Simulation summary

[r2SCAN] CaTi2Nb4N10 [Cm]: pressure coefficient dν/dP of the highest optical mode at Γ = 3.56 cm⁻¹ per GPa, mode Grüneisen parameter of the highest-frequency zone-center phonon = 0.76, pressure slope dν/dP of the highest-wavenumber Raman band = 3.56 cm⁻¹ per GPa, hydrostatic bulk modulus = 184 GPa, highest zone-centre vibrational wavenumber excluding the longitudinal-optical (LO) shift = 858 1/cm